First-principles data

* gallium(III) nitride (GaN) (Cmc2_1), point defect Al(Ga), +1.2% biaxial strain in the (11-20) plane, 1/16 doping: r2SCAN+D3(BJ) calculated widest gap near the Fermi level 2.578 eV, calculated gap between filled and empty levels 2.578 eV; vs experiment: undoped GaN (hexagonal, P63mc): band gap 3.5 eV (0 K)